Crystal	Case	Method	Remark	Result
thermal ALD of Rh on Rh(111) from Rh(EtCp)(CO)2, then O3, then H2	doses: 10 Pa for 2 s then 100 Pa for 10 s then 100 Pa for 10 s, with 5 s purges	a mean-field microkinetic model on RPBE//rev-vdW-DF2 (worse than guessing on published processes)	this model missed its lab check; depends on steps whose barriers are unknown; the model has no sink for the precursor's carbon, so any that stays limits growth; near this end, may be a numerical spike; near this end, growth that counts as self-limited may still rise with the dose	ALD window start temperature (temperature scan 50 to 400 °C) 125 °C
thermal ALD of CoAl on Al/Co-terminated CoAl(110) using Co(CO)₃(NO), Al(CH₃)₂Cl and H₂ in sequence	doses: 10 Pa for 2 s then 100 Pa for 10 s then 100 Pa for 10 s, with 5 s purges	a mean-field microkinetic model on RPBE//rev-vdW-DF2 (worse than guessing on published processes)	this model missed its lab check; growth from the precursor alone may be false; the model has no sink for the precursor's carbon, so any that stays limits growth; saturation is unsure, as dense layers rebuild the surface; near this end, the cycles swing, perhaps falsely, and their mean is taken	ALD window start temperature (temperature scan 50 to 400 °C) 275 °C
thermal Ru ALD on Ru(0001) with Ru(cod)(CO)₃ as the precursor and then N₂H₄ as the co-reactant	doses: 10 Pa for 2 s then 100 Pa for 10 s, with 5 s purges, cod: 1,5-cyclooctadiene	a mean-field microkinetic model on r²SCAN+rVV10//rev-vdW-DF2 (worse than guessing on published processes)	this model missed its lab check; the model has no sink for the precursor's carbon, so any that stays limits growth; near this end, the cycles swing, perhaps falsely, and their mean is taken	ALD window start temperature (temperature scan 50 to 400 °C) 400 °C
thermal atomic layer deposition of NiSi₂ from Ni(CO)₄ followed by Si₂H₆ on the Si-terminated NiSi₂(111) surface	doses: 10 Pa for 2 s then 100 Pa for 10 s, with 5 s purges	a mean-field microkinetic model on optB88-vdW//rev-vdW-DF2 (worse than guessing on published processes)	this model missed its lab check; growth from the precursor alone may be false; the model has no sink for the precursor's carbon, so any that stays limits growth	ALD window start temperature (temperature scan 50 to 400 °C) 175 °C
thermal ALD of Ni2Si on Ni-terminated δ-Ni2Si(100) (axes b < a < c) from Ni(dmap)2, then SiHCl3, then H2	doses: 10 Pa for 2 s then 100 Pa for 10 s then 100 Pa for 10 s, with 5 s purges, dmap: 1-dimethylamino-2-propoxide	a mean-field microkinetic model on optB88-vdW//rev-vdW-DF2 (worse than guessing on published processes)	this model missed its lab check; growth from the precursor alone may be false; the model has no sink for the precursor's carbon, so any that stays limits growth; some by-products' volatility is assumed; a dose's limit may be the assumed depth at some temperatures	ALD window start temperature (temperature scan 50 to 400 °C) 200 °C
thermal ALD of Ir on Ir(111) from IrCl3, then SiH4	doses: 10 Pa for 2 s then 100 Pa for 10 s, with 5 s purges	a mean-field microkinetic model on rev-vdW-DF2 (worse than guessing on published processes)	this model missed its lab check; some by-products' volatility is assumed; rests on which adsorbates are assumed to crowd each other; the film may be impure; by-products leave only because the model's crowding weakens their binding; near this end, growth may be false, as a reactant would probably just condense	ALD window start temperature (temperature scan 50 to 400 °C) 175 °C; maximum deposition temperature within the ALD window, scanned from 50 to 400 °C 250 °C
thermal ALD of WSi2 on Si-terminated tetragonal WSi2(112) from WF6, then SiH4, then H2	doses: 10 Pa for 2 s then 100 Pa for 10 s then 100 Pa for 10 s, with 5 s purges	a mean-field microkinetic model on optB88-vdW//rev-vdW-DF2 (worse than guessing on published processes)	this model missed its lab check; some by-products' volatility is assumed; saturation is unsure, as dense layers rebuild the surface; a dose's limit may be the assumed depth at some temperatures	ALD window start temperature (temperature scan 50 to 400 °C) 350 °C; maximum deposition temperature within the ALD window, scanned from 50 to 400 °C 400 °C
MoBr₄/Si₂Cl₆/H₂ thermal ALD of Mo₃Si (dosed in that order) on Si-terminated Mo₃Si(110)	doses: 10 Pa for 2 s then 100 Pa for 10 s then 100 Pa for 10 s, with 5 s purges	a mean-field microkinetic model on r²SCAN+rVV10//rev-vdW-DF2 (worse than guessing on published processes)	this model missed its lab check; growth from the precursor alone may be false; the window has gaps; a dose's limit may be the assumed depth at some temperatures	ALD window start temperature (temperature scan 50 to 400 °C) 200 °C
molybdenum thermal ALD on the Mo(110) surface by alternating MoF₅ and Si₂H₆ pulses	doses: 10 Pa for 2 s then 100 Pa for 10 s, with 5 s purges	a mean-field microkinetic model on optB88-vdW//rev-vdW-DF2 (worse than guessing on published processes)	this model missed its lab check; some by-products' volatility is assumed	ALD window start temperature (temperature scan 50 to 400 °C) 75 °C; maximum deposition temperature within the ALD window, scanned from 50 to 400 °C 400 °C
thermal ALD of RuSi on Ru/Si-terminated CsCl-type RuSi(110) from Ru(Me-amd)2(CO)2, then SiHCl3, then H2	doses: 10 Pa for 2 s then 100 Pa for 10 s then 100 Pa for 10 s, with 5 s purges, Me-amd: N,N'-dimethylacetamidinate	a mean-field microkinetic model on r²SCAN+rVV10//rev-vdW-DF2 (worse than guessing on published processes)	this model missed its lab check; growth from the precursor alone may be false; the model has no sink for the precursor's carbon, so any that stays limits growth; some by-products' volatility is assumed; saturation is unsure, as dense layers rebuild the surface; a dose's limit may be the assumed depth at some temperatures	ALD window start temperature (temperature scan 50 to 400 °C) 400 °C
cobalt thermal ALD on the Co(0001) surface by alternating Co(CO)₃(NO) and CH₃OH pulses	doses: 10 Pa for 2 s then 100 Pa for 10 s, with 5 s purges	a mean-field microkinetic model on RPBE//rev-vdW-DF2 (worse than guessing on published processes)	this model missed its lab check; the model has no sink for the precursor's carbon, so any that stays limits growth	ALD window start temperature (temperature scan 50 to 400 °C) 225 °C
thermal ALD of IrAl on Al/Ir-terminated IrAl(110) using IrF₆, Al(CH₃)₂Cl and H₂ in sequence	doses: 10 Pa for 2 s then 100 Pa for 10 s then 100 Pa for 10 s, with 5 s purges	a mean-field microkinetic model on rev-vdW-DF2 (worse than guessing on published processes)	this model missed its lab check; saturation is unsure, as dense layers rebuild the surface; rests on which adsorbates are assumed to crowd each other; the precursor may go on decomposing, so the real window may end far lower; the film may be impure; by-products leave only because the model's crowding weakens their binding; near this end, the outcome rests on a by-product's vapour pressure, which is very unsure; near this end, the cycles swing, perhaps falsely, and their mean is taken	ALD window start temperature (temperature scan 50 to 400 °C) 375 °C